First-principles data

r2SCAN meta-GGA gives AlGa2N3 (space group Cmc21, #36) a high-frequency dielectric constant ε∞ (r2SCAN) of 4.96. r2SCAN+U predicts that BaFe2O3 (space group Imm2) has an atomic volume of 13.6 A^3/atom. r2SCAN+D4, at 300 K with vibrations predicts that BiIr2Zr2Sb (space group P3m1, #156) has an equilibrium volume at 300 K (r2SCAN + phonons) of 21.69 A^3/atom. HSE06 hybrid DFT gives B2SbAs (space group I-42d, #122) a computed bandgap energy of 1.50 eV. HSE06 hybrid DFT predicts that PbCl2 (space group Pca21, #29) has a computed bandgap energy of 4.14 eV. In experiments on PbCl2 (orthorhombic, Pnma), the band gap is 4.88 eV (298 K). HSE06 hybrid DFT gives CsPbSb (space group Imm2) a computed smallest valence-to-conduction band separation at the same k-point of 1.09 eV. r2SCAN+rVV10 gives Lu2NaRbO4 (space group R-3m, #166) an enthalpy of formation of -3.06 eV atom⁻¹. r2SCAN meta-GGA predicts that GdVRu4Si3 (space group P4/nmm) has a bulk modulus of 199 GPa. r2SCAN meta-GGA gives BeNiMo (space group Cmcm, #63) an enthalpy of formation of -0.22 eV atom⁻¹. r2SCAN+U predicts that Tc2V3F15 (space group Cm, #8) has a total magnetic moment per atom of 0.10 μB/atom. r2SCAN meta-GGA gives Ni2AgLiF6 (space group Immm, #71) a total magnetic moment per atom of 0.00 μB/atom. r2SCAN meta-GGA predicts that RuBe (space group Pm-3m) has a computed bandgap energy of 0.00 eV. r2SCAN+D3 predicts that ZrNI (space group P4/nmm, #129) has a theoretical density of 5.83 g cm⁻³ and a ΔE vs. competing phases of 67 meV atom⁻¹. In experiments on ZrNI (FeOCl type, Pmmn), the density is 5.31 g/cm³ (X-ray density, X-ray powder diffraction). r2SCAN meta-GGA predicts that PdY (space group Cmcm, #63) has a theoretical density of 7.27 g cm⁻³, a ΔE vs. competing phases of -62 meV atom⁻¹, a cohesive energy per atom of 5.03 eV atom⁻¹ and a DOS at EF of 0.65 per eV per atom. r2SCAN meta-GGA gives TaTlF6 (space group P42/mcm, #132) a total magnetic moment per atom of 0.00 μB/atom. r2SCAN+U predicts that Fe4Na3O7 (space group P1, #1) has a theoretical density of 3.61 g cm⁻³ and a ΔE vs. competing phases of 45 meV atom⁻¹. r2SCAN meta-GGA gives RhSi (space group Pnma) (no spin) an enthalpy of formation of -0.85 eV atom⁻¹. When RhSi (P213) is measured, the formation enthalpy is -122.17 kJ/mol. r2SCAN+rVV10 predicts that Fr2IBr5 (space group Fmmm, #69) has a theoretical density of 4.87 g cm⁻³ and a ΔE vs. competing phases of 30 meV atom⁻¹. r2SCAN meta-GGA predicts that Fe2Ba2O5 (space group C2/c, #15) has a computed smallest valence-to-conduction band separation at the same k-point of 2.40 eV. r2SCAN meta-GGA predicts that WCrO4 (space group C2/m, #12) has an enthalpy of formation of -2.35 eV atom⁻¹. r2SCAN+rVV10 predicts that MgPbGe2O6 (space group R-3, #148) has a theoretical density of 6.36 g cm⁻³, a ΔE vs. competing phases of 7 meV atom⁻¹ and a cohesive energy per atom of 5.05 eV atom⁻¹. r2SCAN meta-GGA gives MgC2O4 (space group P21/c, #14) a theoretical density of 2.64 g cm⁻³, a ΔE vs. competing phases of 95 meV atom⁻¹ and a cohesive energy per atom of 5.82 eV atom⁻¹. r2SCAN meta-GGA predicts that PbCs2O3 (space group Cmcm, #63) has a theoretical density of 6.37 g cm⁻³, a ΔE vs. competing phases of -71 meV atom⁻¹ and a cohesive energy per atom of 3.47 eV atom⁻¹. HSE06 hybrid DFT predicts that HgAg2P2 (space group Cmcm, #63) has a computed smallest valence-to-conduction band separation at the same k-point of 0.61 eV.